First-principles data

compound & space group & case & method & remark & result \\
\hline
zinc-blende GaAs & F-43m & gold replacing gallium (Au$_\text{Ga}$), charge +1, spin 3/2, about C3v symmetry, nucleus: As with 3 Ga at 2.46 to 2.47 Å and 1 Au at 2.53 Å, 2.53 Å from the atom with the most spin & r2SCAN on HSE06 geometries & the ground state is unsure; the isotropic part lacks core polarization; in a test radical the isotropic part was over 25% off the all-electron value & isotropic ⁷⁵As hyperfine coupling a 44.5 MHz; axial ⁷⁵As hyperfine coupling b (A∥ = a + 2b) 32.5 MHz \\
MgZnSe2 & P-4m2 & Sb on Zn's site, an ordered alloy & r2SCAN+rVV10 with HSE06 band edges & the host's gap may be too narrow & transition level above valence band (+2/+1) 0.42 eV; transition level below conduction band (+2/+1) 2.52 eV; transition level above valence band (+1/0) 2.00 eV; transition level below conduction band (+1/0) 0.94 eV; transition level above valence band (0/-1) 2.57 eV; transition level below conduction band (0/-1) 0.38 eV \\
Si & Fd-3m & 30° Shockley partial dislocation with an Na interstitial, Burgers vector 1/6⟨112⟩, line along ⟨110⟩, glide plane (111), core structure: glide set, with its core atoms paired along the line, one defect per 15.4 Å of line & HSE06 on r2SCAN geometries & the same calculation in r2SCAN missed its lab check & binding energy to the dislocation (positive if they attract, Fermi level 0.16 eV above the valence band) 1.74 eV; binding energy to the dislocation (positive if they attract, Fermi level 1.11 eV above the valence band) 1.74 eV \\
the reaction Ni(Me-amd)* + H* → Ni* + HMe-amd* on Ni/Si-terminated NiSi(010) (axes b < a < c) & - & HMe-amd: N,N'-dimethylacetamidine, Me-amd: N,N'-dimethylacetamidinate & harmonic transition-state theory on optB88-vdW//rev-vdW-DF2 & the same calculation in rev-vdW-DF2 missed its lab check on barriers; the saddle is only one stage's, and another may be higher; DFT didn't follow the whole path & log10 of the forward rate constant in s⁻¹ (200 °C, per site at unit coverages) 0.1; log10 of the forward rate constant in s⁻¹ (300 °C, per site at unit coverages) 2.4; log10 of the forward rate constant in s⁻¹ (400 °C, per site at unit coverages) 4.1; log10 of the backward rate constant in s⁻¹ (300 °C, per site at unit coverages) 6.0 \\
α-Al$_{2}$O$_{3}$ & R-3c & pair made of zinc replacing aluminum and chlorine replacing oxygen (Zn$_\text{Al}$–Cl$_\text{O}$), in its lowest form at each charge & DFT-r2SCAN & not checked against measurements & relaxation volume (charge 0) 16.0 Å³; slope of the formation energy with tensile biaxial strain in the (001) plane (charge 0) -416 meV/%; slope of the formation energy with tensile strain under uniaxial stress along [100] (charge 0, minimum over orientations) -161 meV/%; slope of the formation energy with tensile strain under uniaxial stress along [100] (charge 0, maximum over orientations) -126 meV/% \\
growth of solid Ti$_{5}$Si$_{3}$ from vapor-phase reactants (5 Ti(CH$_{3}$)Cl$_{3}$ + 27 SiHCl$_{3}$ → Ti$_{5}$Si$_{3}$ + 24 SiCl$_{4}$↑ + 11 H$_{2}$↑ + 5 CH$_{4}$↑) & - & - & r2SCAN+rVV10//rev-vdW-DF2 & this method missed its lab check, putting depositions too far uphill & electronic reaction energy -2.68 eV; reaction free energy with each gas at 1 bar (200 °C) -3.86 eV; reaction free energy with each gas at 1 bar (300 °C) -4.09 eV; reaction free energy with each gas at 1 bar (400 °C) -4.33 eV \\
ordinary Si–Si bond with additional N in the vicinity of the interface of SiO$_{2}$ with (001) silicon (model 3) & - & 1.6 Å into the Si from interface 1 & TASK & one site in one model; the defect moves or rebonds away from this site; its rebonding leaves an atom further out short of a bond; the same calculation in HSE06 missed its lab check & transition level above valence band of Si (+1/-1) 0.76 eV \\
a-SiO$_{2}$ surface at a coverage of 4.1 F nm⁻² & - & etch step (*O)3SiF + HF(g) + HF(g) → (*O)2SiF2 + *OH + HF(g) (HF breaking the Si-O back bond, with a second HF as the proton's relay), at the Si that starts bonded to F at 1.56, O at 1.61, O at 1.62 and O at 1.64 Å, whose 1.64 Å bond breaks, 1.45 nm² cell & rev-vdW-DF2//r2SCAN+rVV10 & r2SCAN+rVV10 missed its lab check on barriers; one patch of a glass that a learned potential made; one site of one small amorphous model; the surface is metastable, as it has a lower form & activation barrier (from the adsorbed state) 0.87 eV; transition-state energy (relative to the separated reactants) 0.17 eV; reverse barrier (from the adsorbed products) 1.67 eV; overall barrier (largest rise from any state to a later one, desorption included) 0.87 eV \\